{"compound": "tetragonal LaPrS₂Cl₂", "space_group": "P4mm, #99", "system": "1/1 superlattice", "method": "PET-OMat-S (machine-learned potential)", "formation energy per atom [eV per atom]": -2.25}
{"compound": "monoclinic Hf₈VMo", "space_group": "P2₁/m, #11", "system": "2/2 superlattice", "method": "MACE-MPA-0 (machine-learned potential)", "formation energy per atom [eV per atom]": 0.09}
{"compound": "Bi4TeSeS", "space_group": "R-3m", "system": "2 + 2 superlattice", "method": "rVV10", "calculated VBM–CBM gap [eV]": 0.00}
{"compound": "trigonal Fe₂In", "space_group": "P3̄m1, #164", "method": "GGA-PBEsol", "lattice parameter along the a axis [Å]": 4.219, "c [Å]": 2.729, "mass density [g/cm3]": 8.942, "nearest-neighbor distance averaged over all atoms [Å]": 2.553, "avg. distance from In to its 14 NNs [Å]": 2.791}
{"compound": "tetragonal RuIrNi₄Al₂C", "space_group": "P4/mmm, #123", "system": "2/2 superlattice", "method": "r²SCAN", "DOS within ~0.4 eV of E_F [states/eV per atom]": 0.609}
{"compound": "TiRhCu", "space_group": "Cmcm", "method": "GGA-PBEsol", "calculated VBM–CBM gap [eV]": 0.00}
{"compound": "orthorhombic LaPtGe₂", "space_group": "Cmcm, #63", "method": "r²SCAN", "DOS within ~0.4 eV of E_F [states/eV per atom]": 0.353}
{"compound": "cubic La₂MgPb", "space_group": "Fm3̄m, #225", "method": "GGA-PBEsol", "formation energy per atom [eV per atom]": -0.38}
{"compound": "rhombohedral BaCa₂Zn₂CdIn", "space_group": "R3̄m, #166", "system": "2/2 superlattice", "method": "PET-MAD-S 1.6 (machine-learned potential)", "atomic volume [Å^3/atom]": 30.0}
{"compound": "BeCu2SiS4", "space_group": "Amm2", "method": "AM05", "remark": "doubtful: it includes the strain energy of another functional's geometry", "formation energy per atom [eV per atom]": -0.51}
{"compound": "monoclinic Sr₄BiSbBr₂", "space_group": "P2₁/m, #11", "system": "2/2 superlattice", "method": "HSE", "atomic volume [Å^3/atom]": 37.8}
{"compound": "monoclinic Nb₂S₃", "space_group": "P2₁/m, #11", "method": "GFN1-xTB (tight binding)", "remark": "doubtful: the cell's symmetry or starting geometry may have kept it from a lower structure", "DOS within ~0.4 eV of E_F [states/eV per atom]": 1.011}